| crystal | space group | system | method | volume [Å³/atom] |
|---|---|---|---|---|
| orthorhombic W2IrRh3Al2 | Cmcm | - | r²SCAN | 13.9 |
| tetragonal Cu2CdS4 | I41/a | - | r²SCAN | 18.2 |
| orthorhombic AgCrF5 | Immm | spins ferromagnetic | GGA-PBEsol | 14.5 |
| hexagonal TaIr2 | P6422 | - | LAK | 16.1 |